First-principles data

Calculations on TaVSi (space group Imma, orthorhombic) with PBEsol+DMFT yield a largest lasting moment of a d shell in the paramagnet of 0.200 μB, a largest instantaneous moment of a d shell of 1.831 μB and a mass enhancement of the quasiparticles of 1.155. Calculations on V2Mn (space group I4/mmm) with PBEsol+DMFT yield a largest lasting moment of a d shell in the paramagnet of 0.121 μB, a largest instantaneous moment of a d shell of 1.876 μB and a mass enhancement of the quasiparticles of 1.232. With PBEsol+DMFT, we obtain for Mn2RhB2 (space group Cmmm, orthorhombic) (under +3% shear between [010] and [001]) a largest lasting moment of a d shell in the paramagnet of 2.371 μB and a largest instantaneous moment of a d shell of 2.886 μB. Calculations on CaFeOS (space group P21) (-1.2% biaxial strain in the (100) plane) with PBEsol+DMFT yield a largest lasting moment of a d shell in the paramagnet of 3.781 μB and a largest instantaneous moment of a d shell of 3.813 μB. With PBEsol+DMFT, we obtain for MnRuP4 (space group P2/m, monoclinic) a largest lasting moment of a d shell in the paramagnet of 0.976 μB, a largest instantaneous moment of a d shell of 2.000 μB and a mass enhancement of the quasiparticles of 2.110. With PBEsol+DMFT, we obtain for RuHCl6 (space group C2/m) (at 2 GPa) a largest lasting moment of a d shell in the paramagnet of 2.196 μB and a largest instantaneous moment of a d shell of 2.565 μB. With PBEsol+DMFT, we obtain for CaRu3B2 (space group P6/mmm, hexagonal) (using the CaCo3B2 cell parameters) a largest lasting moment of a d shell in the paramagnet of 0.132 μB, a largest instantaneous moment of a d shell of 1.400 μB and a mass enhancement of the quasiparticles of 1.195. Calculations on LaCoSi (space group P4/nmm) with PBEsol+DMFT yield a largest lasting moment of a d shell in the paramagnet of 0.286 μB, a largest instantaneous moment of a d shell of 1.408 μB and a mass enhancement of the quasiparticles of 1.509. Calculations on V3W2 (space group R-3m, rhombohedral) with PBEsol+DMFT yield a largest lasting moment of a d shell in the paramagnet of 0.217 μB, a largest instantaneous moment of a d shell of 1.849 μB and a mass enhancement of the quasiparticles of 1.198. Calculations on Co2CuSn (space group P4/mmm) with PBEsol+DMFT yield a largest lasting moment of a d shell in the paramagnet of 0.546 μB, a largest instantaneous moment of a d shell of 1.453 μB and a mass enhancement of the quasiparticles of 1.980. Calculations on LaMnSi3 (space group I4mm, tetragonal) with PBEsol+DMFT yield a largest lasting moment of a d shell in the paramagnet of 0.516 μB, a largest instantaneous moment of a d shell of 1.992 μB and a mass enhancement of the quasiparticles of 1.387. With PBEsol+DMFT, we obtain for Rh3Au (space group Pm-3m, cubic) a largest lasting moment of a d shell in the paramagnet of 0.273 μB, a largest instantaneous moment of a d shell of 1.313 μB and a mass enhancement of the quasiparticles of 1.331. With PBEsol+DMFT, we obtain for TiSiC2 (space group P63mc) a largest lasting moment of a d shell in the paramagnet of 0.000 μB and a largest instantaneous moment of a d shell of 1.459 μB. With PBEsol+DMFT, we obtain for VFeSb (space group P63/mmc) a largest lasting moment of a d shell in the paramagnet of 0.655 μB, a largest instantaneous moment of a d shell of 2.018 μB and a mass enhancement of the quasiparticles of 1.688. Calculations on ordered LaMn2Al1.5Ga0.5C (space group I4mm, tetragonal) with PBEsol+DMFT yield a largest lasting moment of a d shell in the paramagnet of 1.571 μB, a largest instantaneous moment of a d shell of 2.475 μB and a mass enhancement of the quasiparticles of 3.439. With PBEsol+DMFT, we obtain for CoPd5 (space group P-62m, hexagonal) ((10-10)-plane biaxial strain: +2.25%) a largest lasting moment of a d shell in the paramagnet of 1.951 μB, a largest instantaneous moment of a d shell of 2.067 μB and a mass enhancement of the quasiparticles of 2.264. Calculations on Ni3Sn-type Ni3In ([1-100] axis strained uniaxially by -2.4%) with PBEsol+DMFT yield a largest lasting moment of a d shell in the paramagnet of 0.192 μB, a largest instantaneous moment of a d shell of 1.005 μB and a mass enhancement of the quasiparticles of 1.845. With PBEsol+DMFT, we obtain for Sc3CoAl3Si2 (space group P-62m, hexagonal) a largest lasting moment of a d shell in the paramagnet of 0.061 μB, a largest instantaneous moment of a d shell of 1.376 μB and a mass enhancement of the quasiparticles of 1.072. With PBEsol+DMFT, we obtain for VAl (space group P21/m, monoclinic) a largest lasting moment of a d shell in the paramagnet of 0.288 μB, a largest instantaneous moment of a d shell of 1.905 μB and a mass enhancement of the quasiparticles of 1.337. With PBEsol+DMFT, we obtain for NiC2N2SeS (space group Cm, monoclinic) ([010] axis strained uniaxially by +1.5%) a largest lasting moment of a d shell in the paramagnet of 1.755 μB and a largest instantaneous moment of a d shell of 1.839 μB. With PBEsol+DMFT, we obtain for 1T-PdSe2 ([0001] axis strained uniaxially by +2%) a largest lasting moment of a d shell in the paramagnet of 0.032 μB, a largest instantaneous moment of a d shell of 0.966 μB and a mass enhancement of the quasiparticles of 1.036. Calculations on TiNiCo5 (space group P4/mmm, tetragonal) with PBEsol+DMFT yield a largest lasting moment of a d shell in the paramagnet of 0.868 μB, a largest instantaneous moment of a d shell of 1.629 μB and a mass enhancement of the quasiparticles of 2.358. Calculations on MnCoNi4 (space group Pmm2, orthorhombic) (external pressure of 10 GPa) with PBEsol+DMFT yield a largest lasting moment of a d shell in the paramagnet of 3.147 μB and a largest instantaneous moment of a d shell of 3.408 μB. With PBEsol+DMFT, we obtain for PdSiTe (space group F-43m, cubic) (using the PdGeTe cell parameters) a largest lasting moment of a d shell in the paramagnet of 0.017 μB, a largest instantaneous moment of a d shell of 0.745 μB and a mass enhancement of the quasiparticles of 1.013.